Simulation summary

| Crystal | Case | Method | Remark | Result |
|---|---|---|---|---|
| amorphous ZrF4 | top Zr atom (originally bonded to 6 F) carrying 4 C2H5 (the surface has 4 F fewer), 1.39 nm² cell | r2SCAN+rVV10 | one site of one small amorphous model | Zr Bader charge 2.33 e; Q_Bader(ligands, total) -1.72 e; outward displacement Δz of the zirconium atom 0.71 Å; length of the shortest bond between Zr and a surface atom 2.13 Å; residual coordination number of the Zr atom to the surface 2 |
| fluorinated m-ZrO2(-111) with 18.0 F/nm² | top Zr atom (originally bonded to 6 F; already out on the surface, 6.4 Å from its lattice site) carrying 1 I (the surface has 1 F fewer), surface: rebuilt, cell area: 1.33 nm² | r2SCAN+rVV10 | the surface has many rebuilt forms, and lower ones may exist; the surface is metastable, as it has a lower form | Zr Bader charge 2.67 e; outward displacement Δz of the zirconium atom 0.00 Å; length of the shortest bond between Zr and a surface atom 2.20 Å; residual coordination number of the Zr atom to the surface 3 |
| β-ZrF4 (100) surface | top Zr atom (originally bonded to 6 F) carrying 3 acnac (the surface has 3 F fewer; acnac = 4-iminopent-2-en-2-olate), 1.54 nm² supercell | r2SCAN+rVV10 | a state may be metastable; crowded by its periodic images | Zr Bader charge 2.73 e; Q_Bader(ligands, total) -1.56 e; outward displacement Δz of the zirconium atom 1.87 Å; length of the shortest bond between Zr and a surface atom 2.20 Å; residual coordination number of the Zr atom to the surface 2 |